Computed values

crystal & symmetry & case & method & remark & defect formation energy [eV] \\
\hline
Ba$_3$Ga$_5$ & P6$_3$/mmc, No. 194 & neutral Ba vacancy defect (18-fold site), 32-atom cell, Ga-rich growth conditions & r2SCAN-L & doubtful: it includes the strain energy of another functional's geometry & -0.17 \\
TiTaRu$_2$ & Cmmm, No. 65 & neutral Ta vacancy defect (next to 8 Ru, 4 Ta and 2 Ti), relative to the pure elements, supercell of 24 atoms & rev-vdW-DF2 & doubtful: it includes the strain energy of another functional's geometry & 1.31 \\
Ag$_3$Sn & I4/mmm, No. 139 & neutral Ag vacancy defect (site 2 of 2), 32-atom cell, Ag-rich growth conditions & r²SCAN & doubtful & 0.27 \\
Rh$_3$Bi$_2$S$_2$ & R$\bar{3}$m, No. 166 & neutral Rh vacancy defect, relative to the pure elements, supercell of 28 atoms & PET-OMat-S (machine-learned potential) & - & 0.38 \\
TiMo$_5$Pt$_2$ & P$\bar{4}$m2, No. 115 & neutral interstitial H atom, relative to the pure elements, supercell of 32 atoms & MS1 & doubtful: it includes the strain energy of another functional's geometry & 0.10 \\
Pt4Cu2Al9 & P-1 & neutral Cu-on-Pt antisite (next to 8 Al, 1 Cu and 2 Pt), 30-atom cell, from the pure elements & GGA-PBEsol & - & 2.01 \\
Ca$_3$LaNi$_8$ & R3m, No. 160 & neutral Ca vacancy defect (next to 4 Ca and 12 Ni), relative to the pure elements, supercell of 36 atoms & r2SCAN+rVV10 & doubtful: it includes the strain energy of another functional's geometry & 1.00 \\
Zr6PtGe2 & P31m & neutral Zr vacancy (4-fold site), 27-atom cell, from the pure elements & HSE & doubtful: it includes the strain energy of another functional's geometry & 2.67 \\
Mo3S3Se2Te & P3m1 & neutral S vacancy (site 2 of 3), 36-atom cell, from the pure elements & MACE-MPA-0+D3(BJ) (machine-learned potential) & - & 3.30 \\
CsNbP$_2$O$_8$ & C2/m, No. 12 & neutral interstitial H atom, relative to the pure elements, supercell of 36 atoms & PET-OMat-S (machine-learned potential) & - & 0.01 \\
Ba$_2$PdCuP$_2$ & P$\bar{6}$m2, No. 187 & neutral Pd vacancy defect, relative to the pure elements, supercell of 24 atoms & GGA-PBEsol & - & 1.36 \\
Sc$_3$In$_2$Al$_3$N$_8$ & P3m1, No. 156 & neutral In vacancy defect (site 1 of 2), relative to the pure elements, supercell of 48 atoms & HSE & doubtful: it includes the strain energy of another functional's geometry & 6.21 \\
Y$_2$Pd$_2$Ga & P4/mbm, No. 127 & neutral Pd vacancy defect, relative to the pure elements, supercell of 30 atoms & optPBE-vdW & doubtful: it includes the strain energy of another functional's geometry & 1.44 \\
KLaTi$_2$O$_6$ & P4/mmm, No. 123 & neutral Ti vacancy defect, relative to the pure elements, supercell of 40 atoms & GGA-PBEsol & - & 14.79 \\
Cd5SSeTe3 & Cm & V_Cd^0 defect (next to 1 Se and 3 Te), 30-atom supercell, elemental reference states & MS1 & doubtful: it includes the strain energy of another functional's geometry & 2.60 \\
CaYAgAl & F-43m & neutral Al-on-Ag antisite, 32-atom cell, from the pure elements & PET-OMAD-S (machine-learned potential) & - & -0.09 \\